Compound; System; Functional; d(H–Si) at the TS (bond formed) [Å]; d(Ge–Cl) at the TS (bond formed) [Å]; R(H-Ge) in the transition-state geometry, bond broken [Å]; R(Si-Cl) in the transition-state geometry, bond broken [Å]; Lower bound on ν_imag at the transition state [1/cm]
chlorine-passivated silicon (001) 2×1 surface at +1.5% strain parallel to the surface; "reaction GeH4(g) + Cl* → H* + GeH3Cl(g) (exchange with a surface group; the two bonds swap partners) at a surface Si atom, surface cell area 2.44 nm²"; r2SCAN+rVV10; 1.58; 2.62; 1.84; 2.49; 289